First-principles data

C₅H₆N₂O₅ (P1̄) (at 1 GPa) was studied in rVV10, where its calculated band gap equals 2.3 eV.
Within HSE, ZnInAsSe (R3m) (+3% biaxial strain in the (0001) plane) is found to have a calculated smallest direct gap of 0.980 eV, a median energy of the optical transitions of 4.978 eV, an energy relative to the unstrained cell of 16.66 meV/atom and a mean in-plane stress, positive in tension of 3.202 GPa.
Within HSE, KAg₂PCl₆ (R3) is found to have a mean electron mass of 1.00 electron masses.
Within SCAN, calcium molybdenum oxide (I4₁/a) (at 16 GPa) is found to have a mean electron mass of 3.43 electron masses.
rubidium lithium gold hydride (Rb₂LiAuH₆) (I4/mmm) (+1% uniaxial strain along [100], other dimensions held) was studied in PBEsol+D3, where its calculated smallest direct gap equals 2.736 eV.
Within GGA-PBEsol, cadmium tin sulfide (Cd₂SnS₃) (C2/c) is found to have an energy of formation of -0.5 eV per atom.
Within r²SCAN, cesium cadmium zinc germanide (Cs₄CdZnGe₂) (C2/m) (+1.5% biaxial strain in the (001) plane) is found to have a lattice constant a of 8.285 Å, a lattice constant b of 11.86 Å, a lattice constant c of 6.652 Å, a density of 4.342 g/cm³, a mean distance to the nearest neighbour of 3.175 Å and a shortest distance from Ge to its first shell of neighbours of 2.419 Å.
intermetallic Cu₂AgSn₆ (C2/m) (on the lattice of Au2AgSn6) was studied in LDA (remark: doubtful: the k-mesh, or the interpolation on it, may be too coarse), where its density of states within about 0.2 eV of the Fermi level equals 0.418 states/eV per atom.
Within LDA, W₄S₂Se₅Te (P3m1) is found to have a mean electron mass of 0.41 electron masses.
Within LDA, HfZr₂S₃Te₃ (Cm) (remark: doubtful: it includes the strain energy of another functional's geometry) is found to have an energy of formation of -1.3 eV per atom.
Within r²SCAN+rVV10, Al2B5N4As3 (Imm2) is found to have a density of states within about 0.4 eV of the Fermi level of 0.126 states/eV per atom.
Within rVV10, Si2H2Cl4 (P21/c) (remark: doubtful) is found to have a hole mass (harmonic mean over directions) of 2.570 m_e.
Within r²SCAN, PtPd2Au (P4/mmm) is found to have a lattice constant a of 2.810 Å, a lattice constant c of 7.903 Å, a density of 16.09 g/cm³, a mean distance to the nearest neighbour of 2.776 Å, a shortest distance from Pd to its first shell of neighbours of 2.764 Å and a longest distance from Pd to its first shell of neighbours of 2.841 Å.
Within GGA-PBEsol, titanium tantalum oxide (TiTaO₄) (Cmc2₁) is found to have a volume of 12 Å³ per atom.
Within PET-MAD-S 1.6 (machine-learned potential), Pd4Ag5 (Immm) (-1.5% biaxial strain in the (100) plane) is found to have an energy relative to the unstrained cell of 4.064 meV/atom and a mean in-plane stress, positive in tension of -2.651 GPa.
intermetallic V₄GaPb (P4/mmm) was studied in r²SCAN+rVV10, where its calculated band gap equals 0.0 eV.